First-principles data

Task: estimate the PET-OMat-S (machine-learned potential) result for HfCoGe2 in #129 (remark: without LO-TO splitting).
Answer: highest-frequency Γ mode without LO–TO splitting 292 cm^-1

Task: estimate the HSE result for In at the Ge position (In(Ge)) (site 2 of 3) in La2PdAu3Ge4 in #115 (substituted fraction x = 1/16).
Answer: electronic density of states near the Fermi level (within about 0.4 eV) 0.354 states/eV per atom

Task: estimate the HSE06+D3 result for CaSb2F12 in P-1.
Answer: volume per atom 15.5 Å^3/atom

Task: estimate the r²SCAN result for the (010) surface of Mg2CdSe3 in Cc (6.3 Å film).
Answer: theoretical Eg^dir 2.791 eV

Task: estimate the r2SCAN+SOC result for Sr at the Ba position (Sr(Ba)) (14-fold site) in Ba2Mg3Si4 in #2 (substituted fraction x = 1/8) (remark: doubtful: it includes the strain energy of another functional's geometry).
Answer: ΔE_sub 0.16 eV

Task: estimate the HSE result for SnGeSi5C in #82.
Answer: formation energy 0.14 eV/atom

Task: estimate the GGA-PBEsol result for CaMo2O4 in #74.
Answer: largest single-site spin moment (m_max) 1.151 μB

Task: estimate the PBEsol+D3(BJ) result for a neutral B interstitial defect (B(i)) in SiO2 in #1 (24-atom host supercell, Si-rich regime) (remark: doubtful: it includes the strain energy of another functional's geometry).
Answer: ΔEf 3.64 eV

Q: What does LDA give for Ca3Pd2Au in Cmmm?
A: The electronic density of states near the Fermi level (within about 0.4 eV) is 0.363 states/eV per atom.

Task: estimate the HSE result for S at the P position (S(P)) (9-fold site) in YbRh6P4 in #143 (substituted fraction x = 1/12).
Answer: ΔE_sub 2.06 eV

Task: estimate the OFR2 result for Bi at the Te position (Bi(Te)) in BeTe in #136 (substituted fraction x = 1/16).
Answer: ΔE_sub 2.34 eV

Task: estimate the Hartree-Fock result for a neutral Zn vacancy (V(Zn)) in MgCdZnO3 in #186 (calculated in a cell of 48 atoms).
Answer: total spin magnetic moment of the cell 2 μB and largest single-site spin moment (m_max) 0.736 μB